DFT results

* Co3Ir in Pm-3m: r2SCAN average DOS within approximately ±0.4 eV of the Fermi level 0.945 states/eV per atom, spin polarization around the Fermi energy -52.37 %, maximum site-projected spin moment 1.980 μB
* CaHfAs2 in R-3m, neutral Hf-site vacancy (V_Hf), under -0.5% of biaxial strain in the (0001) plane ({111} on the underlying cubic axes), 28-atom cell: PBEsol average DOS within approximately ±0.4 eV of the Fermi level 0.377 states/eV per atom
* Zr6CuBi2 in P-62m: optB86b-vdW average DOS within approximately ±0.4 eV of the Fermi level 0.823 states/eV per atom
* ReMoO6 in P4mm: PBEsol (remark: doubtful) average DOS within approximately ±0.4 eV of the Fermi level 0.164 states/eV per atom
* ordered SnS1.25Te0.25Se0.5 in Cm: optB88-vdW average DOS within approximately ±0.4 eV of the Fermi level 0.163 states/eV per atom
* Re3MoO12 in P4/mmm, neutral O vacancy (site 1 of 4), 32-atom cell: r2SCAN average DOS within approximately ±0.4 eV of the Fermi level 0.274 states/eV per atom
* AgCuAu2Sn2 in Cmcm: PBE average DOS within approximately ±0.4 eV of the Fermi level 0.338 states/eV per atom
* HfZrTiN3 in P3m1, neutral Ti-site vacancy (V_Ti), 24-atom cell: PBEsol average DOS within approximately ±0.4 eV of the Fermi level 0.301 states/eV per atom
* Ti3CN2 in P-1: PBEsol average DOS within approximately ±0.4 eV of the Fermi level 0.341 states/eV per atom
* In4AlN2Sb3 in Cm, Se atom occupying a Sb lattice site (Se_Sb) (next to 4 In), 1 in 9: PBE average DOS within approximately ±0.4 eV of the Fermi level 0.222 states/eV per atom
* ScNbB4 in Pmmm, S atom occupying a B lattice site (S_B) (site 2 of 2), 1 in 16: PBEsol average DOS within approximately ±0.4 eV of the Fermi level 0.266 states/eV per atom
* WTiO4 in P2_1/c: optB88-vdW average DOS within approximately ±0.4 eV of the Fermi level 0.553 states/eV per atom
* SrTaNb2O6 in Amm2, N atom occupying an O lattice site (N_O) (next to 2 Nb), 1 in 18: r2SCAN+SOC (remark: doubtful: the average over energy may be far from the value at the Fermi level itself, and can even change the other way) average DOS within approximately ±0.4 eV of the Fermi level 0.287 states/eV per atom
* NbWTe4 in P-6m2: PBEsol average DOS within approximately ±0.4 eV of the Fermi level 0.473 states/eV per atom
* ordered HfVGe0.5Si0.5 in P4mm, neutral interstitial H atom (H_i), 24-atom cell: PBE average DOS within approximately ±0.4 eV of the Fermi level 0.452 states/eV per atom
* Al2PN in P-4m2: LDA (remark: doubtful) average DOS within approximately ±0.4 eV of the Fermi level 0.095 states/eV per atom